Simulation summary

According to DFT (r2SCAN), Hf2RuIr [Cmcm] has an average Bader volume of Hf of 12.8 Å³, an average Bader volume of Ru of 20.2 Å³ and an average Bader volume of Ir of 24.1 Å³. According to r²SCAN+rVV10, TlPdPaS3 [Cmcm] has an average Bader volume of Tl of 28.0 Å³, an average Bader volume of Pd of 18.2 Å³, an average Bader volume of Pa of 18.5 Å³ and an average Bader volume of S of 24.5 Å³. According to DFT (r2SCAN), CeCr2IO8 [Cmmm] has an average Bader volume of Ce of 15.2 Å³, an average Bader volume of Cr of 8.3 Å³, an average Bader volume of I of 10.8 Å³ and an average Bader volume of O of 12.5 Å³. At the DFT (r2SCAN) level, In5Pd6Sn [Cmmm] shows an average Bader volume of Pd of 18.5 Å³, an average Bader volume of In of 16.5 Å³ and an average Bader volume of Sn of 17.9 Å³. At the r²SCAN+U level, Nb3O12Sr4V [Im-3m] shows an average Bader volume of Sr of 16.4 Å³, an average Bader volume of Nb of 9.1 Å³, an average Bader volume of V of 8.4 Å³ and an average Bader volume of O of 13.1 Å³. At the DFT (r2SCAN) level, K3O3SeV [P21/m] shows an average Bader volume of K of 21.4 Å³, an average Bader volume of V of 8.4 Å³, an average Bader volume of O of 19.5 Å³ and an average Bader volume of Se of 43.8 Å³. At the DFT (r2SCAN) level, AuCoTa [Cmcm] shows an average Bader volume of Ta of 13.9 Å³, an average Bader volume of Co of 12.6 Å³ and an average Bader volume of Au of 19.3 Å³. According to r²SCAN+U, Ba2Fe3LaO9 [P-3m1] has an average Bader volume of Ba of 19.9 Å³, an average Bader volume of La of 17.7 Å³, an average Bader volume of Fe of 7.0 Å³ and an average Bader volume of O of 11.7 Å³. According to DFT (r2SCAN), Ba3CaO9Pt2 [P-3m1] has an average Bader volume of Ba of 22.1 Å³, an average Bader volume of Ca of 10.5 Å³, an average Bader volume of Pt of 11.4 Å³ and an average Bader volume of O of 12.5 Å³. At the DFT (r2SCAN) level, MoNb2 [I4/mmm] shows an average Bader volume of Nb of 16.4 Å³ and an average Bader volume of Mo of 18.5 Å³. At the r²SCAN+rVV10 level, C49H26 [P1] shows an average Bader volume of C of 10.9 Å³ and an average Bader volume of H of 6.9 Å³. At the DFT (r2SCAN) level, ZrCoPdZn [F-43m] shows an average Bader volume of Zr of 13.1 Å³, an average Bader volume of Co of 15.1 Å³, an average Bader volume of Pd of 19.5 Å³ and an average Bader volume of Zn of 13.5 Å³. According to r²SCAN+U, Cu2F8GdK [I422] has an average Bader volume of K of 17.2 Å³, an average Bader volume of Gd of 13.7 Å³, an average Bader volume of Cu of 10.9 Å³ and an average Bader volume of F of 14.0 Å³. According to r²SCAN+rVV10, La3NSe3 [Pnma] has an average Bader volume of La of 21.8 Å³, an average Bader volume of N of 16.7 Å³ and an average Bader volume of Se of 34.0 Å³. At the DFT (r2SCAN) level, MnZr8 [I4/mmm] shows an average Bader volume of Zr of 22.3 Å³ and an average Bader volume of Mn of 23.2 Å³. According to DFT (r2SCAN), Li2Se4SiSr [I-42m] has an average Bader volume of Li of 4.0 Å³, an average Bader volume of Sr of 20.1 Å³, an average Bader volume of Si of 7.9 Å³ and an average Bader volume of Se of 38.4 Å³. According to DFT (r2SCAN), Cu4Ho3Si4 [Immm] has an average Bader volume of Ho of 15.4 Å³, an average Bader volume of Cu of 14.2 Å³ and an average Bader volume of Si of 19.5 Å³. At the r²SCAN+rVV10 level, AgCuIn2Te4 [I-42m] shows an average Bader volume of Ag of 25.2 Å³, an average Bader volume of Cu of 17.1 Å³, an average Bader volume of In of 24.8 Å³ and an average Bader volume of Te of 40.1 Å³. According to DFT (r2SCAN), Co6Ge6Lu [P6/mmm] has an average Bader volume of Lu of 13.0 Å³, an average Bader volume of Co of 11.4 Å³ and an average Bader volume of Ge of 14.8 Å³. According to DFT (r2SCAN), S3SeY4 [Pm-3m] has an average Bader volume of Y of 15.5 Å³, an average Bader volume of Se of 29.5 Å³ and an average Bader volume of S of 27.6 Å³. At the r²SCAN+U level, Cs2CoSiO4 [Cmc21] shows an average Bader volume of Cs of 33.3 Å³, an average Bader volume of Co of 11.5 Å³, an average Bader volume of Si of 2.9 Å³ and an average Bader volume of O of 16.9 Å³. According to DFT (r2SCAN), La2Mg3Ga2 [C2/m] has an average Bader volume of La of 26.8 Å³, an average Bader volume of Mg of 15.6 Å³ and an average Bader volume of Ga of 39.1 Å³. According to DFT (r2SCAN), In3SbZr12 [Pmmm] has an average Bader volume of Zr of 20.0 Å³, an average Bader volume of In of 29.1 Å³ and an average Bader volume of Sb of 31.1 Å³. At the r²SCAN+rVV10 level, Cl3Yb [P42/mnm] shows an average Bader volume of Yb of 13.8 Å³ and an average Bader volume of Cl of 31.9 Å³. At the DFT (r2SCAN) level, AuCaSnSr [F-43m] shows an average Bader volume of Sr of 19.3 Å³, an average Bader volume of Ca of 15.2 Å³, an average Bader volume of Au of 36.2 Å³ and an average Bader volume of Sn of 42.0 Å³. At the DFT (r2SCAN) level, CCaFe2Ga2 [P4/mmm] shows an average Bader volume of Ca of 12.9 Å³, an average Bader volume of Fe of 11.8 Å³, an average Bader volume of Ga of 18.8 Å³ and an average Bader volume of C of 11.8 Å³. At the DFT (r2SCAN) level, CuAu-ordered CuInS2 [P-4m2] shows an average Bader volume of Cu of 14.3 Å³, an average Bader volume of In of 18.8 Å³ and an average Bader volume of S of 25.9 Å³. According to r²SCAN+rVV10, BaMo6Te8 [R-3] has an average Bader volume of Ba of 27.1 Å³, an average Bader volume of Mo of 15.6 Å³ and an average Bader volume of Te of 34.1 Å³. At the DFT (r2SCAN) level, Ca2Ni5Cu5 [Pmmm] shows an average Bader volume of Ca of 12.6 Å³, an average Bader volume of Ni of 14.6 Å³ and an average Bader volume of Cu of 13.7 Å³. At the DFT (r2SCAN) level, IrZn5 [Cmmm] shows an average Bader volume of Ir of 19.8 Å³ and an average Bader volume of Zn of 12.6 Å³. According to DFT (r2SCAN), Mg2Pt5Sb [Pbam] has an average Bader volume of Mg of 5.0 Å³, an average Bader volume of Pt of 20.1 Å³ and an average Bader volume of Sb of 16.9 Å³. According to DFT (r2SCAN), InN2SiTi4 [P-6m2] has an average Bader volume of Ti of 9.8 Å³, an average Bader volume of In of 24.1 Å³, an average Bader volume of Si of 20.2 Å³ and an average Bader volume of N of 11.5 Å³.